## ScRuPtSn (I-4m2)
r²SCAN+SOC results
calculated bandgap: 0.00 eV

## HgSe (mercury selenide) (Pmmn), (001) facet, 19.2 Å film
HSE06 hybrid DFT results
remark: doubtful: the run may have ended in a false, metastable or unconverged electronic or spin state
calculated bandgap: 0.00 eV
lab value: bulk HgSe (F-43m): band gap = 0.0 eV (zero-gap material)

## CrPt5, (010) film, about 12 Å thick
HSE06 hybrid DFT results
calculated bandgap: 0.00 eV

## Ni4AgAuSn8 (C2/m)
r2SCAN meta-GGA results
calculated bandgap: 0.00 eV

## HfSn2SiO8 (Immm)
HSE06@PBE results
calculated bandgap: 3.91 eV

## InAl5 (P4/mmm), (110) facet, 4.2 Å film
HSE06 hybrid DFT results
calculated bandgap: 0.00 eV

## low-temperature orthorhombic NaCN (Pmmn), (001) surface, 19.4 Å film
HISS results
calculated bandgap: 6.96 eV

## Cs2CdGeTe4 (I-42m), (100) facet, 18.0 Å film
TM results
calculated bandgap: 1.19 eV